Within ωB97M-V/SMD//B3LYP-D4, the fifth transition state in the aqueous cleavage of the Si-N bond of Si(NHSiH3)2F-NHSiH3 (a cluster model of silicon nitride) by HF with H3O⁺ (3 further explicit waters, etchant at 1 mol/L, its parts already together, associative path; at this point: 2 H transfers) is found to have a Wiberg bond index of the Si–N bond to the leaving group of 0.60, an IAO charge on the central Si atom of 1.82 e and an IAO atomic charge on the departing N atom of -1.14 e.
Al/Sc-terminated Al3Sc(111) with one outermost Al atom replaced by Si was studied in r2SCAN+rVV10 on rescaled rev-vdW-DF2 geometries (remark: the same calculation in rev-vdW-DF2 missed its lab check on pure metals), where its formation energy of substitutional Si on the Al site (referenced to the elemental solids) equals -0.17 eV and its segregation energy E_seg with respect to the same type of site at a depth of 4.9 Å (negative if this site is favoured) equals -0.33 eV.
The reaction CH3(g) + H* → CH4(g) (abstraction by a radical) at a surface Ga atom on H-terminated GaN(0001) (fractional H surface coverage 0.75, slab supercell with 1.05 nm² surface area per side) was studied in HSE06-D3(BJ)//r2SCAN+rVV10 (remark: not checked against measurements), where its pre-reaction adsorption energy, negative when bound equals -0.86 eV, its ΔE_rxn from the separated reactants to the separated products equals -1.17 eV, its reaction energy from separated reactants to adsorbed products, before desorption equals -1.55 eV and its desorption energy of the gas-phase product equals 0.38 eV.
the gas-phase dissociative ionization e⁻ + Fe(dmbd)(CO)2 → Fe(dmbd)(CO)⁺ + CO + 2 e⁻ (dmbd: 2,3-dimethylbutadiene) was studied in B2GP-PLYP-D3(BJ)//ωB97X-D3(BJ) (remark: not checked against measurements; a ground state's spin is unsure; spin-contaminated), where its thermodynamic threshold (T = 0 K) equals 7.40 eV.
Within r2SCAN + transition-state theory with a kT/h prefactor, a Si dangling bond (backed by two O and one Si) near the interface of SiO2 on Si(110) (1.4 Å into the amorphous SiO2 from interface 1, total charge 0, reaction: Si• + HF → Si-F + H) (remark: one path at one site in one model; the released atom ends up bonded, not free; more than one step, with one saddle converged; not checked against measurements) is found to have a lg(k_f/s⁻¹), ZPE-corrected, at 125 °C of 10.8, a lg(k_f/s⁻¹), ZPE-corrected, at 400 °C of 11.9, a zero-point-corrected log10 of the reverse reaction rate in s⁻¹ at 125 °C of -6.5 and a zero-point-corrected log10 of the reverse reaction rate in s⁻¹ at 400 °C of 1.7.
an antiparallel bilayer of SnS2 in AbC AcB stacking (under a vertical pressure of 1 GPa, sites lettered from the bottom, anions in capitals) was studied in HSE06 on r2SCAN+rVV10 geometries (remark: not checked against measurements), where its E_VBM − E_vac(top) at 0.32 of the way from Γ to M equals -7.363 eV, its fraction of the VBM state localized on layer 1 from the bottom equals 55 %, its fraction of the VBM state localized on layer 2 from the bottom equals 45 %, its CBM energy at the M point referenced to the top-surface vacuum level equals -5.032 eV, its fraction of the CBM probability density in layer 1 from the bottom equals 38 % and its fraction of the CBM probability density in layer 2 from the bottom equals 62 %.
A N atom occupying an As lattice site (NAs) in zinc blende AlAs (F-43m) (neutral, defect concentration 1 × 10²⁰ cm⁻³) was studied in PBEsol (partly with r2SCAN force constants) + T-matrix and Boltzmann transport (remark: the same calculation in r2SCAN missed its lab check), where its reduction in lattice thermal conductivity at room temperature equals 45 % and its added lattice thermal resistivity Δ(1/κ_L) at room temperature equals 11 m K/kW.
*CH2C(C)C(C)CH2O → *CH2C(C)C(C)CHO + *H over Ru(0001) was studied in harmonic transition-state theory on rev-vdW-DF2 (remark: this method missed its lab check on barriers), where its log10 k_fwd (s⁻¹) at 200 °C equals 5.0, its log10 k_fwd (s⁻¹) at 300 °C equals 6.4, its log10 k_fwd (s⁻¹) at 400 °C equals 7.5 and its base-10 logarithm of the per-site reverse rate constant in s⁻¹ at 300 °C and unit coverages equals 2.7.
Within ωB97X-D3(BJ), gaseous AlMe2(acac)⁻ (doublet, anion of: (acetylacetonato)dimethylaluminium) is found to have a zero-point energy E_ZP of 4.947 eV.
the reaction MoCp(CO)2(NO)* → MoCp(CO)(NO)* + CO* on Mo(321) was studied in harmonic transition-state theory on r2SCAN+rVV10//rev-vdW-DF2 (remark: the same calculation in rev-vdW-DF2 missed its lab check on barriers; the barrier may be too low, as DFT didn't follow the whole path; it probably has a faster way to split), where its log10 k_fwd (s⁻¹) at 200 °C equals 7.1, its log10 k_fwd (s⁻¹) at 300 °C equals 8.1, its log10 k_fwd (s⁻¹) at 400 °C equals 8.9, its base-10 logarithm of the per-site reverse rate constant in s⁻¹ at 300 °C and unit coverages equals 4.7 and its common logarithm of the reaction probability per molecule striking the surface from the gas at 300 °C equals 0.0.
Within LDA on r2SCAN+rVV10 geometries, a tetragonal P4mm KNbO3(001) ferroelectric capacitor with Pd(001) electrodes under short-circuit boundary conditions (16 cation planes thick, ending in NbO2 below and KO above, fcc Pd strained to fit the film, abrupt single-domain model, polarized toward the top interface) (remark: the same calculation in HSE06 missed its lab check; carriers spilled into the film in r2SCAN+rVV10, so barriers and fields reflect a pinned band edge, not the interface) is found to have an electron Schottky barrier height with polarization pointing away from the interface of -0.16 eV, an electron injection barrier at the electrode to which the polarization points of 0.31 eV, a p-type Schottky barrier with polarisation pointing away from the interface of 1.69 eV and a hole SBH at the interface on the head side of the polarization vector of 1.22 eV.
Within ωB97M-V without VV10//ωB97X-D3(BJ), gaseous SbCl2Br (name: bromodichloroantimony) is found to have a μ_tot of 2.40 D.